Calculations on triclinic Lu3CuO6 (space group P-1, no. 2) with HSE yield a formation energy of -2.85 eV per atom.
Calculations on triclinic GaPTe2Se2 (space group P1, no. 1) with GGA-PBEsol yield a min. optical phonon freq. at Γ (imag. as negative) of 48.84 1/cm.